Calculated properties

HSE gives a lead atom occupying an indium lattice site (PbIn) (6-fold site) in brownmillerite Ba₂In₂O₅ (1 in 8) (remark: doubtful) a substitutional energy of 2.51 eV.
mBEEF gives a germanium atom occupying a gallium lattice site (GeGa) in TiPt₂Ga in Pmmn (1 in 8) (remark: doubtful: it includes the strain energy of another functional's geometry) a substitutional energy of 0.67 eV.
GGA-PBEsol predicts that a tin atom occupying an arsenic lattice site (SnAs) (site 2 of 3) in Ca₂TiNi₃As₄ in C222 (1 in 12) has a substitutional energy of 0.83 eV.
r²SCAN predicts that a gallium atom occupying a cobalt lattice site (GaCo) in CoSn₂ in I4/mcm (1 in 8) has a substitutional energy of 0.66 eV.
HSE gives a carbon atom occupying a nitrogen lattice site (CN) (site 2 of 3) in Hf₃Zr₂TiN₆ in P-3m1 (1 in 24) (remark: doubtful: it includes the strain energy of another functional's geometry) a substitutional energy of 1.25 eV.
PET-OMat-S (machine-learned potential) gives Mn substituting for Co in CoV in Pm-3m (1 in 16) a substitutional energy of -0.28 eV.
r2SCAN+rVV10 predicts that a phosphorus atom occupying a selenium lattice site (PSe) in rocksalt SnSe (1 in 16) (remark: doubtful) has a substitutional energy of 1.02 eV.
r²SCAN gives Ag substituting for Cu (site 4 of 4) in Mo3Cu4Al4 in Cm (1 in 12) a substitutional energy of 0.90 eV.
PET-OMat-S (machine-learned potential) predicts that a hafnium atom occupying a tin lattice site (HfSn) in TiSnSe₄ in P-3m1 (1 in 8) (remark: doubtful: it includes the strain energy of another functional's geometry) has a substitutional energy of -2.64 eV.
SCAN+rVV10 gives Co substituting for Pd in Y3Pd2Zn in P4/mmm (1 in 8) (remark: doubtful: it includes the strain energy of another functional's geometry) a substitutional energy of 1.97 eV.
vdW-DF-C09 gives a germanium atom occupying an aluminum lattice site (GeAl) (10-fold site) in delta-FeAl₃Si₂ in Pbcn (1 in 12) (remark: doubtful: it includes the strain energy of another functional's geometry) a substitutional energy of 0.67 eV.
GGA-PBEsol gives an aluminum atom occupying a platinum lattice site (AlPt) in ZrMnPt₂ in I4/mmm (1 in 16) a substitutional energy of 0.64 eV.
MACE-MPA-0 (machine-learned potential) predicts that a magnesium atom occupying an indium lattice site (MgIn) (4-fold site) in In₂CuAu₃Sn₃ in P3m1 (1 in 8) has a substitutional energy of -0.68 eV.
PET-OMAD-S (machine-learned potential) gives a gallium atom occupying a carbon lattice site (GaC) (site 1 of 3) in Cu₂C₃S₃ in P-1 (1 in 12) a substitutional energy of 1.00 eV.
r2SCAN+SOC predicts that a palladium atom occupying a platinum lattice site (PdPt) (12-fold site) in SrPt₃P in C2/m (1 in 18) (remark: doubtful: it includes the strain energy of another functional's geometry) has a substitutional energy of -0.06 eV.
r2SCAN+SOC gives a sulfur atom occupying a boron lattice site (SB) in AlB2-type MgB₂ (1 in 48) a substitutional energy of -0.19 eV.
r²SCAN predicts that an antimony atom occupying a selenium lattice site (SbSe) (site 1 of 3) in TaW₃S₂Se₆ in P-6m2 (1 in 18) (remark: doubtful: it includes the strain energy of another functional's geometry) has a substitutional energy of 2.14 eV.
DFT-LDA predicts that S substituting for Se (site 1 of 3) in Sc6SbSe5 in C2/m (1 in 20) (remark: doubtful: it includes the strain energy of another functional's geometry) has a substitutional energy of -0.92 eV.
MACE-MPA-0 (machine-learned potential) predicts that a silver atom occupying a copper lattice site (AgCu) in CoCu₂Al₄ in C2/m (1 in 10) has a substitutional energy of 0.42 eV.
SevenNet-l3i5 (machine-learned potential) gives a titanium atom occupying a chromium lattice site (TiCr) in CrPd₃Au₂ in P2/m (1 in 4) a substitutional energy of -2.19 eV.
rev-vdW-DF2 gives a lead atom occupying a gallium lattice site (PbGa) in ordered In₀.₇₅Ga₀.₂₅Se in P3m1 (1 in 4) a substitutional energy of 1.06 eV.
r²SCAN predicts that Li substituting for Pd (14-fold site) in Sc4IrPd3 in P4/mmm (1 in 12) has a substitutional energy of 1.81 eV.
HSE predicts that a strontium atom occupying a rubidium lattice site (SrRb) in RbCu₂I₃ in Pnma (1 in 8) (remark: doubtful: it includes the strain energy of another functional's geometry) has a substitutional energy of 1.58 eV.
SevenNet-l3i5 (machine-learned potential) predicts that a platinum atom occupying a silicon lattice site (PtSi) (12-fold site) in C49 TiSi₂ in Cmcm (1 in 20) has a substitutional energy of -0.20 eV.